DFT results

Task: estimate the CCSD(T)//ωB97X-D3(BJ) result for the ionizing collision of an electron with a free SiF₃Br molecule producing SiF₃ + Br⁺ + 2e (remark: not checked against measurements).
Answer: thermochemical reaction threshold ΔE(0 K) 15.92 eV